First-principles data

Crystal & Space group & System & Functional & Remark & Result \\
\hline
B1 neptunium monosulfide & - & - & r2SCAN+SOC & - & magnetic moment per atom 1.74 μB per atom \\
BaSr2MoN4 & Pmn21 & P substituting for N (site 1 of 3), 1 in 16 & MS2 & - & theoretical width of the largest electronic gap close to EF 2.146 eV; theoretical electronic gap between occupied and empty levels 2.146 eV \\
MnIr₂Al₃ intermetallic & P4/mmm, #123 & (101) facet, 11.2 Å thick film & HSE12 & - & density of states N(E) averaged over approximately EF ± 0.2 eV 0.213 states/eV per atom; near-EF spin polarization -13.50 %; maximum atom-resolved spin moment 4.226 μB \\
rubidium palladium selenide Rb₂PdSe₂ & Immm, #71 & - & BEEF-vdW & - & cell volume per atom 31.4 A^3/atom \\
Ba4SrZn5 & P4/mmm & - & PBEsol & - & bulk elastic modulus 25 GPa \\
B2 C2 Hf1 Sr1 & P3̄m1, #164 & - & PET-MAD-S 1.6 (machine-learned potential) & - & bulk elastic modulus 196 GPa \\
Y₂Co₂Ga intermetallic & Cmmm, #65 & - & r²SCAN & - & magnetic moment per atom 0.38 μB per atom \\
Ca4 Cl1 I1 N2 & R3̄m, #166 & (112̄0) facet, 5.5 Å thick film & SOGGA & doubtful: it includes the strain energy of another functional's geometry & γ_surf 0.90 J m⁻² \\
Ge9 Si5 Sn2 & Cm, #8 & Ga-on-Ge substitution (site 2 of 9), sublattice concentration 1/27 & LDA & - & ΔE_sub 0.09 eV \\
YNi₄In intermetallic & F4̄3m, #216 & - & PBEsol+DMFT & - & largest long-lived d-shell local moment in the paramagnetic state 0.093 μB; largest instantaneous d-shell moment m_inst 1.014 μB \\
GdTe2 & P4/nmm & - & HSE06 & - & maximum atom-resolved spin moment 6.888 μB \\
hafnium tin platinum selenide Hf₂Sn₂PtSe₁₀ & Cm, #8 & - & r²SCAN & doubtful: it includes the strain energy of another functional's geometry & formation enthalpy -0.86 eV/atom \\
cesium tetrabromogallate & Pnma, #62 & (100) facet, 6.1 Å thick film & PBEsol & - & γ_surf 0.05 J m⁻² \\
lanthanum ruthenium cobalt boride LaRuCoB₂ & I4̄m2, #119 & - & r²SCAN & - & density of states N(E) averaged over approximately EF ± 0.2 eV 0.294 states/eV per atom \\
CoPt8 & I4/mmm & (100) surface, 16.5 Å film & PBEsol+DMFT & - & largest long-lived d-shell local moment in the paramagnetic state 1.783 μB; largest instantaneous d-shell moment m_inst 1.996 μB \\
delta-Pd2Al3 & P-3m1 & Ir substituting for Al (6-fold site), 1 in 18 & r²SCAN & - & ΔE_sub 2.70 eV \\